DFT results

bare RuAl(110) surface, C atom (in C2H6Al; bonded to 3 H and Al, and to Ru of the surface) of reacted AlHMe2 (split into C2H6Al (on Ru) and H (on Ru)), surface coverage 1.00 nm⁻² by RPBE ΔSCF on r²SCAN+rVV10 geometries (remark: its lab check passed, but had no case like this; other products may be lower) -> core-level C 1s binding energy (from the Fermi level, calibrated to one measured line) 283.59 eV
adsorbate-free Mo (110) facet, C atom (bonded to 2 H and 2 C, and to Mo of the surface) of intact adsorbed butanal, surface coverage 0.89 nm⁻² by r²SCAN ΔSCF on r²SCAN+rVV10 geometries (remark: its lab check passed, but had no case like this) -> core-level C 1s binding energy (from the Fermi level, calibrated to one measured line) 285.09 eV
clean (001)-oriented C54 TiSi2 surface, C atom (bonded to 2 C and O, and to Si of the surface) of intact adsorbed acetylacetone (enol), surface coverage 0.64 nm⁻² by PBEsol ΔSCF on r²SCAN+rVV10 geometries (remark: its lab check passed, but had no case like this; the thin slab distorts; the surface is metastable, as it has a lower form) -> core-level C 1s binding energy (from the Fermi level, calibrated to one measured line) 286.17 eV
dried amorphous SiO2 surface with strained, exposed Si and a free OH density of 1.4 nm⁻², C atom (in C4H12NSi; bonded to 2 H, N and C; one of 2 alike) of reacted SiH2(NEt2)2 (split into C4H12NSi (on O) and C4H10N (on Si)), surface coverage 0.69 nm⁻² by r²SCAN ΔSCF on r²SCAN+rVV10 geometries (remark: its lab check passed, but had no case like this; one small patch, and a learned potential made the glass; the surface is metastable, as it has a lower form; other products may be lower) -> core-level C 1s binding energy (from the vacuum level of the adsorbate-free surface, calibrated to one measured line) 291.39 eV
hydroxylated wurtzite ZnO(0001), with 5.6 bridging OH per nm², C atom (in C2H6Ga; bonded to 3 H and Ga; one of 2 alike) of the adsorbed product of the step O-H* + GaMe3 → O-GaMe2* + CH4, coverage 0.92 per nm² by HSE06 ΔSCF on r²SCAN+rVV10 geometries (remark: its lab check passed, but had no case like this; the slab has an unscreened polarization field; the slab's own field lowers the top's lines by roughly 0.2 eV against the substrate's; the product may have lower forms) -> core-level C 1s binding energy (from the vacuum level of the adsorbate-free surface, calibrated to one measured line) 287.03 eV
bare Cu(111), C atom (bonded to H and 2 C; one of 3 alike) of intact adsorbed pyridine, coverage 1.14 per nm² by r²SCAN ΔSCF on r²SCAN+rVV10 geometries (remark: its lab check passed, but had no case like this; a charge-transfer final state, so the main line may lie higher) -> core-level C 1s binding energy (from the Fermi level, calibrated to one measured line) 285.05 eV
non-crystalline Al2O3 carrying 7.2 OH per nm² of surface, C atom (bonded to 3 H and Si; C-Si 1.84 Å) of intact adsorbed SiMe2(NMe2)2, surface coverage 0.90 nm⁻² by PBEsol ΔSCF on r²SCAN+rVV10 geometries (remark: its lab check passed, but had no case like this; one small patch, and a learned potential made the glass; the surface is metastable, as it has a lower form) -> core-level C 1s binding energy (from the vacuum level of the adsorbate-free surface, calibrated to one measured line) 289.64 eV
adsorbate-free Ir (111) facet, C atom (bonded to 3 C and Ru; one of 2 alike) of intact adsorbed Ru(EtCp)2, surface coverage 0.98 nm⁻² by r²SCAN ΔSCF on r²SCAN+rVV10 geometries (remark: its lab check passed, but had no case like this; partly dissociated, with a bond stretched by over 18%; at best metastable, as a reacted form is lower; the hole is probably overscreened in this small cell; a charge-transfer final state, so the main line may lie higher) -> core-level C 1s binding energy (from the Fermi level, calibrated to one measured line) 285.35 eV
adsorbate-free Si(100) with buckled Si-Si dimers in a p(2×2) arrangement, C atom (bonded to H and 2 C; one of 2 alike) of intact adsorbed benzotriazole, surface coverage 0.85 nm⁻² by HSE06 ΔSCF on r²SCAN+rVV10 geometries (remark: its lab check passed, but had no case like this; less sure, as electrons probably drifted into a level that the hole pulls down) -> core-level C 1s binding energy (from the vacuum level of the adsorbate-free surface, calibrated to one measured line) 290.23 eV
bare NiSi(010), in the setting Pnma, whose b is the shortest axis, C atom (bonded to 3 H and Si; one of 3 alike) of intact adsorbed SiMe3(NMe2), coverage 0.89 per nm² by RPBE ΔSCF on r²SCAN+rVV10 geometries (remark: its lab check passed, but had no case like this; the thin slab distorts; the surface is metastable, as it has a lower form) -> core-level C 1s binding energy (from the Fermi level, calibrated to one measured line) 284.51 eV
hydroxylated β-Ga2O3(010) surface with 5.8 terminal and 5.8 bridging OH groups per nm², C atom (in C2H5S; bonded to 2 H, C and S) of the adsorbed product of the step OH* + EtSH → SEt* + H2O, surface coverage 0.73 nm⁻² by PBEsol ΔSCF on r²SCAN+rVV10 geometries (remark: its lab check passed, but had no case like this; the product may have lower forms) -> core-level C 1s binding energy (from the vacuum level of the adsorbate-free surface, calibrated to one measured line) 290.15 eV
bare AlN(10-10) surface, C atom (bonded to 3 H and Al, and to Al of the surface) of intact adsorbed AlMe2Cl, surface coverage 1.08 nm⁻² by PBEsol ΔSCF on r²SCAN+rVV10 geometries (remark: its lab check passed, but had no case like this; at best metastable, as a reacted form is lower) -> core-level C 1s binding energy (from the vacuum level of the adsorbate-free surface, calibrated to one measured line) 289.35 eV
Ru(0001) with 1 ML of H in fcc sites, C atom (in C8H25MoN4; bonded to 3 H and N; one of 8 alike) of reacted Mo(NMe2)4 (turned into C8H25MoN4 (with H from the slab, on Ru)), surface coverage 0.99 nm⁻² by PBEsol ΔSCF on r²SCAN+rVV10 geometries (remark: its lab check passed, but had no case like this; other products may be lower) -> core-level C 1s binding energy (from the Fermi level, calibrated to one measured line) 285.54 eV
OH-terminated m-HfO2(-111) (terminal OH: 2.3 nm⁻², bridging OH: 2.3 nm⁻²), C atom (bonded to H and 3 F) of intact adsorbed CHF3, surface coverage 0.76 nm⁻² by HSE06 ΔSCF on r²SCAN+rVV10 geometries (remark: its lab check passed, but had no case like this; less sure, as electrons probably drifted into a level that the hole pulls down) -> core-level C 1s binding energy (from the vacuum level of the adsorbate-free surface, calibrated to one measured line) 297.90 eV
hydroxyl-covered monoclinic ZrO2(-111) with a bridging OH density of 4.5 × 10¹⁴ cm⁻², C atom (in C6H6N; bonded to H and 2 C; one of 4 alike) of the adsorbed product of the step OH* + aniline → NHPh* + H2O, surface coverage 0.75 nm⁻² by PBEsol ΔSCF on r²SCAN+rVV10 geometries (remark: its lab check passed, but had no case like this; the product may have lower forms) -> core-level C 1s binding energy (from the vacuum level of the adsorbate-free surface, calibrated to one measured line) 288.86 eV
bare W(110), C atom (bonded to 2 C, and to 3 W of the surface; one of 2 alike) of intact adsorbed 3-hexyne, coverage 0.88 per nm² by PBEsol ΔSCF on r²SCAN+rVV10 geometries (remark: its lab check passed, but had no case like this) -> core-level C 1s binding energy (from the Fermi level, calibrated to one measured line) 284.27 eV
non-crystalline InGaZnO4 carrying 6.9 OH per nm² of surface, C atom (in C6H17N2OZr; bonded to 2 H, N and C; one of 2 alike) of the adsorbed product of the step O-Zr(NEtMe)3* + H2O → O-Zr(NEtMe)2(OH)* + HNEtMe (earlier: Zr(NEtMe)4 binds at O-H and loses NEtMe as HNEtMe), surface coverage 0.86 nm⁻² by HSE06 ΔSCF on r²SCAN+rVV10 geometries (remark: its lab check passed, but had no case like this; one small patch, and a learned potential made the glass; the surface is metastable, as it has a lower form; the product may have lower forms) -> core-level C 1s binding energy (from the vacuum level of the adsorbate-free surface, calibrated to one measured line) 290.61 eV
NH2/NH-terminated a-Si3N4 (4.3 NH2 nm⁻², 4.3 NH nm⁻²), C atom (in C4H8O; bonded to H, O and C, and to N of the surface) of reacted butanal (inserted into a surface Si-N bond), surface coverage 0.86 nm⁻² by r²SCAN ΔSCF on r²SCAN+rVV10 geometries (remark: its lab check passed, but had no case like this; one small patch, and a learned potential made the glass; the surface is metastable, as it has a lower form; other products may be lower) -> core-level C 1s binding energy (from the vacuum level of the adsorbate-free surface, calibrated to one measured line) 290.94 eV
bare GaAs(110) surface, C atom (in C2H5Zn; bonded to 2 H, C and Zn) of reacted ZnEt2 (split into C2H5Zn (on As) and C2H5 (on Ga)), surface coverage 0.74 nm⁻² by PBEsol ΔSCF on r²SCAN+rVV10 geometries (remark: its lab check passed, but had no case like this; other products may be lower) -> core-level C 1s binding energy (from the vacuum level of the adsorbate-free surface, calibrated to one measured line) 288.71 eV
gaseous N,N-dimethylpropylamine (NMe2Pr), C atom (bonded to 2 H, N and C), isolated molecule by PBEsol ΔSCF on r²SCAN+rVV10 geometries -> core-level C 1s binding energy (from the vacuum level, calibrated to one measured line) 291.10 eV, core-level C 1s binding-energy shift (relative to C bonded to 4 H in gaseous CH4) 0.26 eV
hydroxylated anatase TiO2 (001) facet with 4.7 singly coordinated OH groups per nm², C atom (in C9H21O3Ti; bonded to H, O and 2 C; one of 3 alike) of the adsorbed product of the step O-H* + Ti(OiPr)4 → O-Ti(OiPr)3* + iPrOH, surface coverage 0.78 nm⁻² by HSE06 ΔSCF on r²SCAN+rVV10 geometries (remark: its lab check passed, but had no case like this; the real surface's full reconstruction is left out; the product may have lower forms) -> core-level C 1s binding energy (from the vacuum level of the adsorbate-free surface, calibrated to one measured line) 291.39 eV
gaseous dicarbonyl(cyclopentadienyl)(ethyl)ruthenium (RuCpEt(CO)2), C atom (bonded to 3 H and C), isolated molecular species by r²SCAN ΔSCF on r²SCAN+rVV10 geometries (remark: its lab check passed, but lacked some of these elements) -> core-level C 1s binding energy (from the vacuum level, calibrated to one measured line) 290.13 eV, core-level C 1s binding-energy shift (relative to C bonded to 4 H in gaseous CH4) -0.71 eV, initial-state part of the C 1s shift (relative to C bonded to 4 H in gaseous CH4) 0.19 eV, final-state (screening) part of the C 1s shift (relative to C bonded to 4 H in gaseous CH4) -0.90 eV
gaseous pentamethoxotantalum (Ta(OMe)5), C atom (bonded to 3 H and O; one of 5 alike), isolated molecular species by HSE06 ΔSCF on r²SCAN+rVV10 geometries (remark: its lab check passed, but lacked some of these elements) -> core-level C 1s binding energy (from the vacuum level, calibrated to one measured line) 291.86 eV, core-level C 1s binding-energy shift (relative to C bonded to 4 H in gaseous CH4) 1.02 eV
gaseous tetramethoxohafnium (Hf(OMe)4), C atom (bonded to 3 H and O; one of 4 alike), isolated molecular species by RPBE ΔSCF on r²SCAN+rVV10 geometries (remark: its lab check passed, but lacked some of these elements) -> core-level C 1s binding energy (from the vacuum level, calibrated to one measured line) 291.87 eV, core-level C 1s binding-energy shift (relative to C bonded to 4 H in gaseous CH4) 1.03 eV